Calculated properties

- Ir2P (Fm-3m): r2SCAN plasma frequency ω_p 7.9 eV, RMS Fermi speed 1.17 ×10⁶ m/s, ħω_ln 15 meV, coupling-weighted RMS phonon energy 23 meV, λ⟨(ħω)²⟩ 140 meV², median phonon energy weighted by α²F(ω)/ω 15 meV
- Ca2MnInO5 (P21), at 300 K: r2SCAN+U a-axis lattice thermal conductivity 3.9 W/(m·K), b-axis lattice thermal conductivity 1.6 W/(m·K), κ_lat (c axis) 2.3 W/(m·K)
- B2FeMn2 (P4/mbm): PBEsol majority-spin plasma energy 2.6 eV, majority-spin DOS at E_F 0.45 per eV per atom, majority-spin electron–phonon coupling constant λ 0.40, majority-spin transport electron-phonon coupling constant 0.43, Drude plasma energy ħω_p in the minority-spin channel 2.7 eV, minority-spin density of states at the Fermi level 0.27 per eV per atom
- ZrSiTe (P4/nmm): r2SCAN a-axis resistivity at 300 K 13 uOhm cm, electrical resistivity along the c axis at 300 K 160 uOhm cm